r²SCAN with semicore states predicts that an O atom (bonded to 1 In, 2 Ga and 1 Zn at 1.83 to 2.27 Å) in amorphous InGaZnO4 (cooled at 3 K/ps) (defect-free, quenched sample 1) (remark: such values missed their lab check; a learned potential made the glass) has a quadrupole coupling C_Q of ¹⁷O of -2.69 MHz.